| crystal | space group | case | theory | result |
|---|---|---|---|---|
| TaFeCo4 | F-43m | v_{Ta}⁰ center, cell size N_atoms = 24 | r²SCAN | N(E) within ~0.4 eV of E_F 0.974 states/eV per atom; spin polarisation in the vicinity of the Fermi level -54.60 %; net μ_spin per cell 37.2 Bohr magnetons; largest local spin magnetic moment μ_spin 3.135 Bohr magnetons |
| FeCoAl2 | P4/mmm | Ir_{Co} center, site fraction 1/8 | GGA-PBEsol | unit-cell edge length a 4.037 Å; unit-cell parameter c 2.826 Å; average distance from the dopant site to its 8 nearest neighbors 2.513 Å; lattice volume change on a per-atom basis 1.370 % |
| Ba2ThCu2Se5 | C2/m | (010)-oriented surface, 6.3 Å slab | r²SCAN | specific surface energy 0.80 J m⁻² |
| Sr3MgAl8 | R3m | Tl_{Al} center (site 2 of 4), site fraction 1/32 | GGA-PBEsol | energy of substitution 0.13 eV |